Task: estimate the PET-OMat-S (machine-learned potential) result for rhombohedral lithium niobate (R3c, no. 161) (under uniaxial strain of +2.4% in the [0001] direction).
Answer: lattice thermal conductivity at room temperature, averaged over x, y and z 3.134 W/mK, κL (⊥ c, 300 K) 2.885 W/mK, c-axis lattice thermal conductivity at room temperature 3.631 W/mK and average lattice thermal conductivity of the isotopically pure crystal at room temperature 3.137 W/mK
Experiment gives unstrained LiNbO3 (R3c) a thermal conductivity of 4.6 W/(m K), a thermal conductivity of 4.5 W/(m K) (single crystal, in the basal plane, 300 K) and a thermal conductivity of 4.4 W/(m K) (single crystal, along c, 300 K).

Q: What does rVV10 give for zirconium ditelluride (R-3m, no. 166) (at a pressure of 4.5 GPa) (remark: without LO-TO splitting)?
A: The highest Γ-point phonon frequency is 222 cm-1.

Task: estimate the GGA-PBEsol result for Al7N2P4As (R3m, no. 160).
Answer: c44 39.64 GPa, Voigt-Reuss-Hill Poisson ratio ν_VRH 0.309, HV (empirical estimate) 6.318 GPa, aggregate compressional wave velocity VP 7.368 km/s, isotropic aggregate VS 3.873 km/s and Debye temperature from elastic constants 495.0 K

Task: estimate the Tersoff (force field) result for Ge5Si3 (R3m) (+2.4% uniaxial strain along [11-20], other dimensions held).
Answer: strain energy 6.312 meV per atom and tension-positive uniaxial stress 3.845 GPa